{"formula": "Mg5CrS6", "sg": "C2/m", "case": "(111) surface, ending in Mg2S2 over MgCrS2", "xc": "DFT (r2SCAN)", "mean of the two principal surface stresses (tension positive) [N/m]": 1.0}